First-principles data

Calculations on Ba$_6$Sb$_3$O$_2$ in C2/m with DFT-r2SCAN yield a density ρ of 4.95 g cm⁻³, a decomposition energy ΔE$_d$ (compound minus competing phases) of 176 meV/atom and an E$_{coh}$ per atom of 4.00 eV atom⁻¹.

With DFT-r2SCAN, we obtain for Fe$_5$Be in Cmmm a density ρ of 7.21 g cm⁻³, a decomposition energy ΔE$_d$ (compound minus competing phases) of 44 meV/atom, an E$_{coh}$ per atom of 4.53 eV atom⁻¹ and a total density of states (TDOS) at E$_F$ of 0.39 per eV per atom.

Calculations on ZrSiTe in P4/nmm with rev-vdW-DF2 yield a density ρ of 6.28 g cm⁻³, a decomposition energy ΔE$_d$ (compound minus competing phases) of -48 meV/atom and a total density of states (TDOS) at E$_F$ of 0.16 per eV per atom. In experiments on it, the density is 6.309 g/cm³ (tetragonal, X-ray density from lattice parameters).

With optB86b-vdW, we obtain for ZrSe$_3$ in P2$_1$/m a density ρ of 5.72 g cm⁻³ and a decomposition energy ΔE$_d$ (compound minus competing phases) of -56 meV/atom.